KRbMnF5 (potassium rubidium manganese fluoride) (Pmmm) was studied in HSE06 (remark: doubtful: the cell and its end members may not have kept one structure), where its ΔH_mix relative to Rb2MnF5 (P4/mmm) and K2MnF5 (P4/mmm) equals -0.196 meV per atom.